First-principles data

Q: What does hybrid DFT (HSE06) give for K1 Li1 Na1 Ni1 O2 (I-4m2, #119)?
A: The magnetization M is 0.17 μ_B/atom.

Q: What does DFT (r2SCAN) give for a neutral Sn vacancy in Mg2ScSn (P4/mmm) (32-atom cell)?
A: The average outward movement of the atoms coordinating the defect site is -0.004 angstrom and the largest host-atom relaxation distance is 0.060 angstrom.

Q: What does GW (G0W0@PBEsol) give for a neutral Sn vacancy (site 1 of 3) in CdSn3Zn2O6 (Pm) (24-atom cell)?
A: The calculated largest energy gap near the Fermi level is 1.296 eV and the calculated energy gap between occupied and unoccupied states is 1.296 eV.

Q: What does PBEsol+U give for Cl6 Pu1 Rb2 (10-10) (P-3m1, #164) (film 12.5 angstroms in thickness)?
A: The magnetization M is 0.44 μ_B/atom.

Q: What does DFT (r2SCAN) give for antimony substituting for cadmium (SbCd) (site 2 of 2) in Cd2 Mg1 Se6 Zn3 (Cm, #8) (1 out of 6) (remark: doubtful)?
A: The energy of substitution is 2.95 eV.

Q: What does DFT (PBEsol) give for Cu1 Mn1 Se3 Sr1 (010) (P21/m, #11) (film 3.9 angstroms in thickness)?
A: The magnetization M is 0.67 μ_B/atom.

Task: estimate the vdW-DF-C09 result for a neutral Co vacancy in CoMoP2 (P63/mmc) (32-atom cell, from the pure elements) (remark: doubtful: it includes the strain energy of another functional's geometry).
Answer: E_f 1.26 eV

Q: What does BEEF-vdW give for Ga1 Mn2 Mo1 (Fm-3m, #225) (remark: doubtful)?
A: The magnetization M is 1.25 μ_B/atom.

Task: estimate the DFT (r2SCAN) result for Al1 F5 V1 (001) (Immm, #71) (film 11.3 angstroms in thickness).
Answer: surface formation energy 1.07 J/m2

Q: What does MACE-MPA-0+D3(BJ) (machine-learned potential) give for the (110) surface of Ti2Pt2InBi (I-42d) (4.4 Å film)?
A: The surface formation energy is 1.46 J/m2.

Q: What does DFT (PBEsol) give for Ba1 O4 Sn1 Sr1 (Cmcm, #63)?
A: The cell volume per atom is 15.5 Å³ per atom.

Task: estimate the DFT (r2SCAN) result for a neutral calcium-site vacancy (VCa) in Ca1 Ir2 Ti2 (I4/mmm, #139) (simulation box of 25 atoms).
Answer: density of states within about 0.4 eV of the Fermi energy 0.683 states/eV per atom